Compound  Symmetry  Case  measured  Functional  Remark  Result
tetragonal TmRu$_{2}$Si$_{2}$  I4/mmm  -  -  DFT (r2SCAN)  -  volume 16.2 Å³ per atom
HgPbS  P2<sub>1</sub>/m  -  -  r2SCAN+rVV10  -  net magnetic moment 0.00 μB per atom
1T-TiS2  P-3m1  -  density = 3.22 g/cm³ (approximate), cohesive energy = 4.94 eV per atom (heats of formation)  r2SCAN+rVV10  -  density 3.21 g/cm³; energy above competing phases -28 meV/atom; cohesive energy 5.20 eV/atom
CdEu(110) surface  Pm-3m  -  -  DFT (r2SCAN)  on (110), C next to Eu, H to Cd and Eu  barrier to splitting adsorbed CH4 in r2SCAN 1.22 eV; barrier to splitting gaseous CH4 in r2SCAN 1.081 eV; transition-state energy for splitting CH4 in r2SCAN 1.08 eV
Zr<sub>2</sub>Hf<sub>2</sub>C<sub>3</sub>  C2/c  -  -  DFT (r2SCAN)  -  formation energy -0.97 eV per atom
ordered Zr<sub>0.5</sub>Ti<sub>0.5</sub>C  C2/m  nonmagnetic calculation  -  DFT (r2SCAN)  -  volume 11.7 Å³ per atom
NdNaO<sub>2</sub>  R-3m  -  -  the study of doping limits (r2SCAN, against HSE06's band edges)  -  p-type doping limit above the valence-band top 1.41 eV; n-type doping limit below the conduction-band bottom 1.39 eV
InSb<sub>4</sub>Te<sub>7</sub>  P-3m1  -  -  r2SCAN+rVV10  -  net magnetic moment 0.00 μB per atom
ZrFeSi  Pnma  no spin  -  r2SCAN+rVV10  -  formation energy -0.65 eV per atom
MgAg<sub>2</sub>SiTe<sub>4</sub>  I-42m  neutral Ag-site vacancy, silver chemical potential at its upper limit  -  r2SCAN+rVV10  -  formation energy 0.30 eV
Li2BaSiTe4  I-42m  -  -  hybrid DFT (HSE06)  -  net magnetic moment 0.00 μB per atom
Nb6OsPd  I4/mmm  (110) surface  -  DFT (r2SCAN)  -  surface energy 2.37 J/m²
AgZnGaSe3  Cm  -  -  DFT (r2SCAN)  -  density 5.49 g/cm³; energy above competing phases 21 meV/atom; cohesive energy 3.08 eV/atom
GaLaBaO<sub>4</sub>  P2<sub>1</sub>2<sub>1</sub>2<sub>1</sub>  -  -  r2SCAN+rVV10  -  calculated band gap 4.65 eV
Mg3In  R-3m  (0001) surface  -  DFT (r2SCAN)  -  work function 3.71 eV
NiGa<sub>7</sub>B<sub>8</sub>F<sub>32</sub>  P1  -  -  DFT (r2SCAN)  -  shear modulus 4 GPa; Young's modulus 10 GPa
Pt<sub>2</sub>LaB  P6<sub>2</sub>22  -  -  DFT (r2SCAN)  -  density 12.62 g/cm³; energy above competing phases -14 meV/atom; cohesive energy 6.38 eV/atom; states at Fermi level 0.26 per eV per atom
B2 GaRh  -  -  -  DFT (r2SCAN)  -  density 10.59 g/cm³; energy above competing phases -59 meV/atom; cohesive energy 4.87 eV/atom; states at Fermi level 0.30 per eV per atom
Ge<sub>5</sub>Te<sub>6</sub>  C2/m  -  -  DFT (r2SCAN)  -  density 5.50 g/cm³; energy above competing phases 59 meV/atom; cohesive energy 3.00 eV/atom
Ti<sub>8</sub>NiCa<sub>3</sub>F<sub>40</sub>  Cm  -  -  PBE0  -  volume 15.8 Å³ per atom
inverse spinel SnMg<sub>2</sub>O<sub>4</sub>  Imma  -  -  DFT (r2SCAN)  -  net magnetic moment 0.00 μB per atom
inverse spinel Fe<sub>2</sub>MgO<sub>4</sub>  Imma  -  Fe2MgO4 (spinel, Fd-3m): ordered moment = 2.48 μB (for Fe, Fe3+ on octahedral B site, 14 mol% Mg on A sites, neutron diffraction), saturation magnetisation = 0.138 T (298 K)  r2SCAN+U+rVV10  -  largest atomic moment 3.94 μB; magnetisation 0.00 T; lead of parallel spins over the best other order -215.9 meV per magnetic atom
Bi<sub>3</sub>CaBa  Pnna  -  -  r2SCAN+rVV10  -  volume 34.9 Å³ per atom
D022 NbPd3  I4/mmm  (111) surface  -  DFT (r2SCAN)  -  work function 4.47 eV
In<sub>2</sub>Ag<sub>2</sub>SiS<sub>6</sub>  Cc  Mg interstitial  -  the study of a defect in DD-RSH-CAM (with r2SCAN's lattice and size correction)  -  defect's donor level by DD-RSH-CAM, below the conduction-band bottom 0.64 eV; defect's deepest level by DD-RSH-CAM, from the nearer band edge 0.64 eV
Ba2Pb(AsO4)2  R-3m  (10-11) surface  -  DFT (PBEsol)  -  surface energy 0.40 J/m²
FeTiTaO6  P42nm  pair: Ta Ti  -  PET-OMATPES, in a cluster expansion on structures that the potential relaxed and DFT didn't  -  share of antisites at 1000 K by a learned potential's cluster expansion 50 %; ordering energy by a learned potential's cluster expansion 4 meV per atom
CdBi<sub>8</sub>La<sub>8</sub>Ca<sub>7</sub>Ba<sub>8</sub>O<sub>48</sub>  C2/m  -  -  r2SCANh  -  volume 15.3 Å³ per atom
MgLi<sub>2</sub>SiSe<sub>4</sub>  Pmn2<sub>1</sub>  -  -  hybrid DFT (HSE06)  -  calculated least direct gap 3.48 eV; calculated band gap with spin-orbit coupling 3.43 eV
Heusler AlTiPd<sub>2</sub>  -  -  -  DFT (r2SCAN)  -  volume 15.0 Å³ per atom
chalcopyrite GaLiTe<sub>2</sub>(110) surface  -  -  -  DFT (r2SCAN)  -  surface energy 0.33 J/m²
SrTlCl<sub>3</sub>  Cmcm  -  -  r2SCAN+rVV10  -  formation energy -2.21 eV per atom